DFT results

With r²SCAN, we obtain for C at the Σ = 9 (114)[1$\bar{1}$0] symmetric tilt grain boundary in bcc W (interstitial, 4.69 solute atoms/nm²) a shortest C-W distance of 2.19 Å, a Bader charge of the C solute of -1.65 e and an expansion normal to the boundary, relative to the clean one of 0.08 Å.